Simulation summary

optB88-vdW gives GaAlN2 (space group Cm) (remark: doubtful: it includes the strain energy of another functional's geometry) a ΔEf of -1.2 eV per atom.

DFT (PBEsol) gives MgInAlO4 (space group R3m) (under an applied pressure of 6 GPa) a cell volume per atom of 11 Å3/atom.

DFT (PBE) predicts that eta-Cu2In (space group P63/mmc) (under an applied pressure of 6 GPa) has an average DOS within approximately ±0.2 eV of the Fermi level of 0.180 states/eV per atom.

PET-OMat-S+D3(BJ) (machine-learned potential) gives Rb2Ni3S4 (space group Fmmm) (uniaxial strain ∥ [010]: -1.5%) a cell volume per atom of 21 Å3/atom.